Simulation summary

| Crystal | Case | Theory | Remark | Ground-state Bader charge of Ga [e] | Bader charge on Ga in the core-hole state, including the charge of the hole [e] | Initial-state Ga 2p3/2 CLS range over like atoms (max − min) [eV] |
|---|---|---|---|---|---|---|
| bare β-Ga2O3(010) | surface Ga atom (bonded to 3 O, and to Cl of the adsorbate; 0.1 Å above the adsorbate-free surface's top heavy atom; one of 2 alike) beside the adsorbed product of the step TiCl4 → TiCl3* + Cl*, coverage 0.73 per nm² | r2SCAN on r2SCAN+rVV10 geometries | the surface is metastable, as it has a lower form; the product may have lower forms | 1.80 | 2.16 | 0.15 |